Computed values

Compound & System & Method & Remark & Result \\
\hline
amorphous In-Ga oxide (In:Ga = 1:5) & Ga atom (bonded to 4 O; 3.58 Å from the defect) at an O vacancy holding one H (charge -1; as H on metal; the missing O was bonded to 3 Ga; nearest metals Ga at 2.1 Å, Ga at 2.2 Å, Ga at 2.3 Å, Ga at 3.1 Å and Ga at 3.7 Å) & r²SCAN & such values missed their lab check; a learned potential made the glass; metals trap two of the electrons, and in HSE06 such forms are almost never as stable as charge +1; includes a lasting rearrangement of the glass & quadrupole coupling C_Q of ⁷¹Ga -21.9 MHz; field-gradient asymmetry η 0.60 \\
amorphous InGaZnO4 (cooled at 3 K/ps) & Ga atom (bonded to 5 O; 3.91 Å from the defect) at an O vacancy holding one H (charge +1; as H on metal; the missing O was bonded to 1 In, 1 Ga and 2 Zn; nearest metals Ga at 1.9 Å, Zn at 2.1 Å, Zn at 2.5 Å, In at 2.6 Å and Ga at 3.5 Å) & HSE06 on r2SCAN geometries & such values missed their lab check; a learned potential made the glass & quadrupole coupling C_Q of ⁷¹Ga 19.2 MHz \\
amorphous In-Ga-Zn oxide (In:Ga:Zn = 4:2:3) & Ga atom (bonded to 4 O; 3.65 Å from the defect) at an O vacancy (charge 0; the missing O was bonded to 3 In; nearest metals In at 1.5 Å, In at 2.1 Å, In at 2.5 Å, Zn at 2.8 Å and Zn at 3.3 Å) & HSE06 on r2SCAN geometries & such values missed their lab check; a learned potential made the glass & quadrupole coupling C_Q of ⁷¹Ga 17.0 MHz \\
amorphous InGaO_x (In/Ga = 1/2) & Ga atom (bonded to 4 O; 3.74 Å from the defect) at an O vacancy (charge +2; the missing O was bonded to 4 In; nearest metals In at 2.0 Å, In at 2.2 Å, In at 2.5 Å, Ga at 3.2 Å and In at 3.5 Å) & r²SCAN & such values missed their lab check; a learned potential made the glass; includes a lasting rearrangement of the glass & quadrupole coupling C_Q of ⁷¹Ga 17.0 MHz; field-gradient asymmetry η 0.81 \\
amorphous GaZnO_x (Ga/Zn = 2/1) & Ga atom (bonded to 4 O; 3.87 Å from the defect) at interstitial H (charge -1; as a hydroxyl; nearest metals Ga at 2.5 Å, Ga at 2.5 Å, Zn at 2.9 Å, Ga at 3.0 Å and Ga at 3.2 Å) & LAK on r2SCAN geometries & such values missed their lab check; a learned potential made the glass; metals trap two of the electrons, and in HSE06 such forms are almost never as stable as charge +1; includes a lasting rearrangement of the glass & quadrupole coupling C_Q of ⁷¹Ga 16.2 MHz \\
amorphous In-Ga-Zn-O (In:Ga:Zn = 1:2:1) & Ga atom (bonded to 4 O; 3.06 Å from the defect) at interstitial H (charge -1; as H on metal; nearest metals Ga at 1.6 Å, Zn at 2.1 Å, Ga at 2.7 Å, Ga at 3.1 Å and Ga at 3.2 Å) & r²SCAN & such values missed their lab check; a learned potential made the glass; usually not the lowest form at this charge; includes a lasting rearrangement of the glass; the sign means little, as η is near 1 & quadrupole coupling C_Q of ⁷¹Ga -13.5 MHz; field-gradient asymmetry η 0.96 \\
amorphous In-Ga-Zn-O (In:Ga:Zn = 1:1:2) & Ga atom (bonded to 4 O at 1.80 to 1.86 Å), non-defective cell, melt-quench realization 3 & LAK on r2SCAN geometries & such values missed their lab check; a learned potential made the glass & quadrupole coupling C_Q of ⁷¹Ga 11.6 MHz \\
amorphous In-Ga-Zn-O (In:Ga:Zn = 1:4:1) & Ga atom (bonded to 6 O at 1.90 to 2.16 Å), non-defective cell, melt-quench realization 2 & LAK on r2SCAN geometries & such values missed their lab check; a learned potential made the glass & quadrupole coupling C_Q of ⁷¹Ga -21.6 MHz \\
amorphous InGaO_x (In/Ga = 1/1) & Ga atom (bonded to 4 O at 1.81 to 1.89 Å), non-defective cell, melt-quench realization 3 & r²SCAN & such values missed their lab check; a learned potential made the glass & quadrupole coupling C_Q of ⁷¹Ga -21.3 MHz; field-gradient asymmetry η 0.40 \\
amorphous In-Ga-Zn-O (In:Ga:Zn = 1:3:2) & Ga atom (bonded to 4 O at 1.79 to 1.91 Å), non-defective cell, melt-quench realization 1 & r2SCAN with semicore states & such values missed their lab check; a learned potential made the glass & quadrupole coupling C_Q of ⁷¹Ga 18.2 MHz \\
amorphous In-Ga-Zn-O (In:Ga:Zn = 1:3:6) & Ga atom (bonded to 4 O; 2.58 Å from the defect) at interstitial H (charge +1; as a hydroxyl; nearest metals Zn at 2.2 Å, Zn at 2.4 Å, Zn at 2.4 Å, Ga at 2.6 Å and Zn at 2.8 Å) & LAK on r2SCAN geometries & such values missed their lab check; a learned potential made the glass; includes a lasting rearrangement of the glass & quadrupole coupling C_Q of ⁷¹Ga -15.8 MHz \\
amorphous In-Ga-Zn-O (In:Ga:Zn = 2:1:1) & Ga atom (bonded to 4 O at 1.83 to 1.92 Å), non-defective cell, melt-quench realization 7 & r2SCAN with semicore states & such values missed their lab check; a learned potential made the glass & quadrupole coupling C_Q of ⁷¹Ga 26.0 MHz \\
am-Ga2O3 & Ga atom (bonded to 4 O; 2.38 Å from the defect) at an O vacancy holding one H (charge -1; as H on metal; the missing O was bonded to 4 Ga; nearest metals Ga at 1.2 Å, Ga at 1.5 Å, Ga at 3.2 Å, Ga at 3.4 Å and Ga at 3.4 Å) & LAK on r2SCAN geometries & such values missed their lab check; a learned potential made the glass; metals trap two of the electrons, and in HSE06 such forms are almost never as stable as charge +1 & quadrupole coupling C_Q of ⁷¹Ga 18.9 MHz \\
amorphous GaZnO_x (Ga/Zn = 5/1) & Ga atom (bonded to 5 O at 1.86 to 2.08 Å), non-defective cell, melt-quench realization 2 & r²SCAN & such values missed their lab check; a learned potential made the glass & quadrupole coupling C_Q of ⁷¹Ga -17.2 MHz; field-gradient asymmetry η 0.75 \\
amorphous In-Ga-Zn-O (In:Ga:Zn = 1:1:4) & Ga atom (bonded to 4 O; 3.59 Å from the defect) at an O vacancy (charge 0; the missing O was bonded to 1 In and 3 Zn; nearest metals Zn at 1.5 Å, Zn at 1.7 Å, In at 1.9 Å, Zn at 2.5 Å and Zn at 3.6 Å) & HSE06 on r2SCAN geometries & such values missed their lab check; a learned potential made the glass & quadrupole coupling C_Q of ⁷¹Ga 11.6 MHz \\
amorphous InGaO_x (In/Ga = 2/1) & Ga atom (with a share of the trapped electrons; neighbours O at 1.86, 1.91 and 1.96 Å; nearest metal In at 3.05 Å; 1.78 Å from the defect) at an O vacancy (charge 0; the missing O was bonded to 1 In and 2 Ga; nearest metals In at 1.7 Å, Ga at 1.8 Å, Ga at 2.5 Å, Ga at 3.3 Å and In at 3.4 Å) & LAK on r2SCAN geometries & such values missed their lab check; a learned potential made the glass; includes a lasting rearrangement of the glass & quadrupole coupling C_Q of ⁷¹Ga -14.1 MHz; field-gradient asymmetry η 0.57 \\